With DFT-r2SCAN, we obtain for IrSc₂O₆(001) [P4₂/mnm] (4.7 Å slab) a nearest-neighbor distance averaged over all atoms of 1.941 Å, a geometric slab thickness excluding atomic radii of 2.865 Å and a minimum distance between any two atoms of 1.913 Å.
With DFT-r2SCAN, we obtain for Zn₂Rh₃Mo(101) [P4/mmm] (5.4 Å slab) a nearest-neighbor distance averaged over all atoms of 2.542 Å, a geometric slab thickness excluding atomic radii of 4.787 Å and a minimum distance between any two atoms of 2.502 Å.
Calculations on the (001) surface of TlHfS2Cl [P21/m] (8.4 Å film) with DFT-HSE06 yield a nearest-neighbor distance averaged over all atoms of 2.561 Å, a geometric slab thickness excluding atomic radii of 7.186 Å and a minimum distance between any two atoms of 2.359 Å.
With DFT-PBEsol, we obtain for a (010) slab of Au₄HfSc (t_film ≈ 9 Å, surface ∥ parent {100}_tet, Pt replacing the outermost Au) a nearest-neighbor distance averaged over all atoms of 2.717 Å, a thickness t measured between outermost atomic centres of 6.891 Å and a nearest-neighbour distance from a substitution site to the rest of the slab of 2.624 Å.